Calculations on a-Ge10Se40Si50 with r2SCAN (remark: a learned potential made the glass) yield a static dielectric constant of 9.62.
Calculations on a-Si45Te20Se19Ge16 with r2SCAN (remark: a learned potential made the glass) yield a static dielectric constant of 12.9.